DFT results

Within DFT-r2SCAN, an N vacancy with added Cl near the interface of SiO2 on the polar faces of GaN (1.3 Å into the GaN from interface 1, the Ga face, (0001), of GaN against SiO2) (remark: one site in one model; the defect moves or rebonds away from this site; includes a wider rearrangement of the stack; not checked against measurements) is found to have a binding energy of Cl relative to a free Cl atom (positive if bound), charge state 0 before and after binding of 2.18 eV and an E_bind(Cl) (isolated-atom reference, exothermic positive, EF = E_CBM of GaN) of 2.18 eV. Within DFT-HSE06, an N dangling bond (backed by two Si) with added Cl near the interface of nitrided SiO2 on Si(001) (at a depth of 2.0 Å in amorphous SiO₂ from interface 2) (remark: one site in one model; the site was built around H, so may be tight; a lower structure may be missing; not checked against measurements) is found to have a binding energy of Cl relative to a free Cl atom (positive if bound), charge state 0 before and after binding of 1.42 eV, an Eb vs. free Cl atom (EF = EV of Si, positive if bound) of 1.18 eV, a Cl binding energy with respect to the isolated atom, Fermi energy at the centre of the Si band gap (positive if binding is favourable) of 0.62 eV and an energy required to remove Cl as a free atom with EF at the bottom of the Si conduction band of 0.05 eV. a •Al≡N3 dangling bond with an added Cl, near the interface of Si₃N₄ on polar-face Al₀.₂₅Ga₀.₇₅N (in the Al₀.₂₅Ga₀.₇₅N layer, 0.7 Å from its metal-polar (0001) boundary with Si₃N₄ (interface 1)) was studied in DFT-HSE06 (remark: one site in one model; the site was built around H, so may be tight; a lower structure may be missing; not checked against measurements), where its binding energy of Cl relative to a free Cl atom (positive if bound), charge state 0 before and after binding equals 3.48 eV, its Cl BE w.r.t. isolated atom (Fermi level at Al₀.₂₅Ga₀.₇₅N VB maximum, positive = bound) equals 0.29 eV, its chlorine binding energy referenced to the isolated atom (Fermi energy at the center of the Al₀.₂₅Ga₀.₇₅N bandgap, positive if favorable) equals 2.15 eV and its E_bind(Cl) (isolated-atom reference, exothermic positive, EF = E_CBM of Al₀.₂₅Ga₀.₇₅N) equals 3.48 eV. Within HISS, missing O atom with Cl added, near the boundary of amorphous HfO₂ on amorphous SiO₂ (at a depth of 1.2 Å in amorphous HfO₂ from interface 1) (remark: one site in one model; a nearby site is lower; a lower state of another sort isn't counted; a lower structure may be missing; includes a wider rearrangement of the stack; not checked against measurements) is found to have a dissociation energy for release of a free Cl atom, EF = E_VBM of a-HfO₂ of 0.55 eV and a binding energy with respect to atomic Cl (positive = exothermic binding) at EF = EV + Eg/2 of amorphous HfO₂ of 3.73 eV.